DFT results

## (101) surface of α-cristobalite SiO2 with 4.9 Q³ silanols/nm², band of the symmetric C-H stretch of CH3 bonded to N (one mode per cell) at the reacting site before the step O-Hf(NEtMe)(OH)2* + H2O → O-Hf(OH)3* + HNEtMe (earlier: Hf(NEtMe)4 binds at O-H and loses NEtMe as HNEtMe, then H2O replaces the grafted group's NEtMe with OH, releasing HNEtMe (twice)), 1.6 nm² cell
PBEsol results
mean length of the bonds involved in the stretch: 1.111 Å